Q: What does rev-vdW-DF2//r²SCAN+rVV10 give for the reaction [C4H11O3Si]* + Mo(CO)6 → [C4H11O3Si]Mo(CO)5* + CO at a full inhibitor layer of butyltrihydroxysilane (bound by Si(nBu)(OH)3 + NH2* → SiC4H11O3* + NH3; 3.4 per nm²) on amorphous Si3N4 with 4.3 NH2 and 4.3 NH per nm² (1.16 nm² cell) (remark: not checked against measurements; from a constrained structure, not a true saddle; its edge-sharing tetrahedra may be unusually reactive; one patch of a glass that a learned potential made; the slab has a lower form)?
A: The saddle-point energy relative to the isolated reactants is 1.43 eV and the transition-state energy relative to the adsorbed state is 1.86 eV.